1. SrMgIn2O5 [P21/m]: r2SCAN meta-GGA volumetric mass density 6.02 g/cm^3, energy relative to competing phases 85 meV/atom, cohesive energy (E_coh) 4.82 eV per atom
2. CuV12O30 [C2/m]: r2SCAN meta-GGA volumetric mass density 3.56 g/cm^3, energy relative to competing phases 29 meV/atom, cohesive energy (E_coh) 5.78 eV per atom, DOS at the Fermi level 0.23 per eV per atom
3. Cu3VO6 [P-1]: r2SCAN meta-GGA maximum on-site magnetic moment 0.62 μB, volume magnetization μ_0M 0.00 T, energetic preference for ferromagnetism over the lowest-lying alternative ordering -19 meV per magnetic atom
4. NaSrSb [P-62m]: DD-RSH-CAM with spin-orbit coupling computed bandgap difference (lowest direct − fundamental, DD-RSH-CAM) 0.00 eV
5. Mo2PdCu [Pmma]: r2SCAN meta-GGA volume 14 A^3/atom
6. KNbSe2 [P6_3/mmc]: r²SCAN+rVV10 total magnetic moment per atom 0.0 Bohr magnetons per atom
7. Y2Cr3S12 [P-1]: r2SCAN meta-GGA formation energy -1.0 eV per atom
8. Sc2SbTe3 [P2_1/m]: r²SCAN+rVV10 volume 30 A^3/atom
9. SrYCuFeO5 [P4/nmm], (112) surface: r²SCAN+U surface energy γ 1.0 J/m^2
10. ZnInHfN3 [P2_1]: r2SCAN meta-GGA total magnetic moment per atom 0.0 Bohr magnetons per atom
11. Hf2Ta4W7 [R-3m]: r2SCAN meta-GGA B_0 239 GPa
12. VMo [Imma]: r2SCAN meta-GGA formation energy -0.1 eV per atom